{"formula": "CsHoSiS4", "sg": "P212121", "xc": "r2SCAN+rVV10", "upper limit of the phonon spectrum [1/cm]": 589, "highest long-wavelength LO phonon frequency ωLO [1/cm]": 589, "⟨ωph⟩ [1/cm]": 221, "Debye temperature from the mean phonon frequency [K]": 424, "maximum phonon gap width Δω_max [1/cm]": 95, "E_ZPE [meV atom⁻¹]": 41.1}
{"formula": "CaCu2GeS4", "sg": "I-42m", "xc": "r2SCAN meta-GGA", "largest linear electro-optic coefficient [pm/V]": 3.52, "max. electro-optic FOM (n³r) [pm/V]": 60.8, "largest n³r divided by the dielectric constant along the field [pm/V]": 6.29}
{"formula": "BaRh2(P2O7)2", "sg": "P-1", "xc": "r2SCAN meta-GGA", "electronic part of the relative permittivity (εel)": 3.49, "ε_ion": 3.18, "n": 1.87, "linear birefringence": 0.125, "normal-incidence reflectance below the band gap": 0.092, "electronic contribution to the polarizability [Å³ per formula unit]": 30.1}
{"formula": "Ag2CdSnTe3S", "sg": "Cm", "case": "at 300 K", "xc": "r2SCAN+rVV10", "phonon thermal conductivity [W/m·K]": 0.70, "kL (no isotope scattering) [W/m·K]": 0.71, "κL at 100 nm grain size [W/m·K]": 0.52, "phononic thermal diffusivity [mm²/s]": 0.54, "heat capacity at constant volume (Cv) [MJ/(m³ K)]": 1.30, "heat-capacity-weighted relative anharmonic linewidth (% of phonon frequency)": 6.3}
{"formula": "Ag3BiTe3", "sg": "R-3", "xc": "r2SCAN+rVV10", "F_vib(50 K) [meV atom⁻¹]": 12, "F_vib(100 K) [meV atom⁻¹]": 2, "F_vib(200 K) [meV atom⁻¹]": -35, "F_vib(298 K) [meV atom⁻¹]": -84, "F_vib(600 K) [meV atom⁻¹]": -278, "F_vib(1000 K) [meV atom⁻¹]": -595}
{"formula": "AgAlCr4Se8", "sg": "F-43m", "xc": "r2SCAN and HSE06", "remark": "signs depend on the cell's orientation", "piezo coefficient d14 [pC/N]": -3.0}
{"formula": "KGdS2", "sg": "R-3m", "xc": "r2SCAN+rVV10", "potassium phonon band centre [1/cm]": 130, "gadolinium phonon band centre [1/cm]": 109, "sulfur phonon band centre [1/cm]": 217}
{"formula": "AgB3O5", "sg": "Pna21", "xc": "r2SCAN meta-GGA", "largest linear electro-optic coefficient [pm/V]": 1.12, "max. electro-optic FOM (n³r) [pm/V]": 6.49, "largest n³r divided by the dielectric constant along the field [pm/V]": 0.83}
{"formula": "Na3MoO4Cl", "sg": "P4/nmm", "case": "at 300 K", "xc": "r2SCAN meta-GGA", "lattice thermal conductivity along the a axis [W/m·K]": 1.3, "b-axis lattice thermal conductivity [W/m·K]": 1.3, "lattice part of the thermal conductivity along c [W/m·K]": 1.1}
{"formula": "CaCrO4", "sg": "I41/amd", "xc": "r2SCAN meta-GGA", "F_vib(50 K) [meV atom⁻¹]": 75, "F_vib(100 K) [meV atom⁻¹]": 73, "F_vib(200 K) [meV atom⁻¹]": 63, "F_vib(298 K) [meV atom⁻¹]": 46, "F_vib(600 K) [meV atom⁻¹]": -41, "F_vib(1000 K) [meV atom⁻¹]": -210}
{"formula": "BaZnO2", "sg": "Pna21", "xc": "r2SCAN meta-GGA", "remark": "has imaginary modes; without LO-TO splitting", "highest optical phonon frequency at Γ [1/cm]": 592}
{"formula": "CoS2", "sg": "Pa-3", "xc": "r2SCAN meta-GGA", "1D u_rms(Co) at 0 K [Å]": 0.039, "1D u_rms(S) at 0 K [Å]": 0.045}
{"formula": "CaTiO3", "sg": "P21/c", "xc": "r2SCAN meta-GGA", "remark": "without LO-TO splitting", "highest optical phonon frequency at Γ [1/cm]": 819}
{"formula": "D023 HfAl3", "sg": "I4/mmm", "xc": "r2SCAN meta-GGA", "plasma energy ħω_p [eV]": 4.7, "Fermi velocity vF (rms) [×10⁶ m/s]": 0.73, "logarithmic moment ωln of the Eliashberg function [meV]": 23, "ħω̄_2 [meV]": 28, "Eliashberg function moment 2∫ω α²F(ω) dω [meV²]": 180, "phonon energy at 50% of the integrated e-ph coupling strength λ [meV]": 26}
{"formula": "Sr2ZnSbP", "sg": "Cmc21", "xc": "r2SCAN+rVV10", "F_vib(50 K) [meV atom⁻¹]": 25, "F_vib(100 K) [meV atom⁻¹]": 19, "F_vib(200 K) [meV atom⁻¹]": -4, "F_vib(298 K) [meV atom⁻¹]": -40, "F_vib(600 K) [meV atom⁻¹]": -191, "F_vib(1000 K) [meV atom⁻¹]": -451}
{"formula": "Hf3N4", "sg": "C2/m", "case": "holes", "xc": "HSE06+SOC", "largest ratio of power factor to scattering time at 300 K [×10¹⁰ W/(m K² s)]": 16, "largest ratio of power factor to scattering time at 600 K [×10¹⁰ W/(m K² s)]": 40, "largest ratio of power factor to scattering time at 900 K [×10¹⁰ W/(m K² s)]": 69}
{"formula": "Y(SeO4)F", "sg": "C2/m", "case": "at 300 K", "xc": "r2SCAN meta-GGA", "frequency below which phonons contribute 50% of κL [1/cm]": 57, "frequency below which phonons contribute 90% of κL [1/cm]": 222}
{"formula": "Ag2MnSnS4", "sg": "I-4", "xc": "r2SCAN meta-GGA", "root-mean-square displacement of sulfur along the c axis at 298 K [Å]": 0.138, "root-mean-square displacement of sulfur perpendicular to the c axis at 298 K [Å]": 0.129}
{"formula": "BaFeIrO6", "sg": "P312", "xc": "r2SCAN+U", "E_f [eV per atom]": -1.57}
{"formula": "Sc2TeO6", "sg": "P321", "xc": "r2SCAN meta-GGA", "scandium phonon band centre [1/cm]": 273, "tellurium phonon band centre [1/cm]": 261, "oxygen phonon band centre [1/cm]": 461}
{"formula": "La3TaO7", "sg": "P-1", "case": "at 300 K", "xc": "r2SCAN meta-GGA", "frequency below which phonons contribute 50% of κL [1/cm]": 54, "frequency below which phonons contribute 90% of κL [1/cm]": 158}
{"formula": "CaCu2Si2", "sg": "I4/mmm", "xc": "r2SCAN meta-GGA", "Drude plasma frequency in the a direction [eV]": 5.6, "c-axis plasma frequency [eV]": 6.6}
{"formula": "CaSF", "sg": "Cmce", "case": "at 300 K", "xc": "r2SCAN meta-GGA", "frequency below which phonons contribute 50% of κL [1/cm]": 85, "frequency below which phonons contribute 90% of κL [1/cm]": 200}
{"formula": "AgIn5O8", "sg": "F-43m", "xc": "r2SCAN meta-GGA", "1D u_rms(Ag) at 298 K [Å]": 0.130, "1D u_rms(In) at 298 K [Å]": 0.084, "1D u_rms(O) at 298 K [Å]": 0.090}
{"formula": "defect chalcopyrite HgGa2Se4", "case": "free carriers (electrons)", "xc": "r2SCAN+SOC", "absolute Seebeck coefficient S(T = 900 K) at doping level N = 1e+18 cm⁻³ [μV K⁻¹]": -403, "absolute Seebeck coefficient S(T = 900 K) at doping level N = 1e+19 cm⁻³ [μV K⁻¹]": -216, "absolute Seebeck coefficient S(T = 900 K) at doping level N = 1e+20 cm⁻³ [μV K⁻¹]": -94}
{"formula": "Nd2O2(O2)", "sg": "C2/m", "case": "holes", "xc": "r2SCAN+SOC", "absolute Seebeck coefficient S(T = 600 K) at doping level N = 1e+18 cm⁻³ [μV K⁻¹]": 797, "absolute Seebeck coefficient S(T = 600 K) at doping level N = 1e+19 cm⁻³ [μV K⁻¹]": 599, "absolute Seebeck coefficient S(T = 600 K) at doping level N = 1e+20 cm⁻³ [μV K⁻¹]": 402, "absolute Seebeck coefficient S(T = 600 K) at doping level N = 1e+21 cm⁻³ [μV K⁻¹]": 215}
{"formula": "CaNbO2N", "sg": "Pmc21", "case": "holes", "xc": "HSE06+SOC", "absolute Seebeck coefficient S(T = 600 K) at doping level N = 1e+18 cm⁻³ [μV K⁻¹]": 696, "absolute Seebeck coefficient S(T = 600 K) at doping level N = 1e+19 cm⁻³ [μV K⁻¹]": 498, "absolute Seebeck coefficient S(T = 600 K) at doping level N = 1e+20 cm⁻³ [μV K⁻¹]": 302, "absolute Seebeck coefficient S(T = 600 K) at doping level N = 1e+21 cm⁻³ [μV K⁻¹]": 125}
{"formula": "In2Se5", "sg": "Cc", "xc": "r2SCAN and r2SCAN+rVV10", "nb": 2.710, "index of refraction (polarization at polar angle 17° from z, azimuth 180° from x)": 2.766, "index of refraction (polarization at polar angle 73° from z, azimuth 0° from x)": 2.853}
{"formula": "Hf3SiO8", "sg": "P-43m", "xc": "r2SCAN meta-GGA", "electronic part of the relative permittivity (εel)": 4.41, "ε_ion": 13.9, "n": 2.10, "linear birefringence": 0.000, "normal-incidence reflectance below the band gap": 0.126, "electronic contribution to the polarizability [Å³ per formula unit]": 15.9}
{"formula": "Ti3SiN4", "sg": "Pm-3m", "xc": "r2SCAN meta-GGA", "magnetic moment [μB/atom]": 0.00}
{"formula": "AgMg2InS4", "sg": "Cm", "case": "at 300 K", "xc": "r2SCAN meta-GGA", "cubic anharmonicity of the forces at classical thermal amplitudes as a percentage of the harmonic term": 23, "percent of heat-carrying phonon scattering due to four-phonon processes": 25, "off-diagonal contribution to lattice thermal conductivity in percent": 7}
{"formula": "LaZnSn", "sg": "P63/mmc", "xc": "r2SCAN meta-GGA", "1D u_rms(La) at 0 K [Å]": 0.036, "1D u_rms(Zn) at 0 K [Å]": 0.049, "1D u_rms(Sn) at 0 K [Å]": 0.038}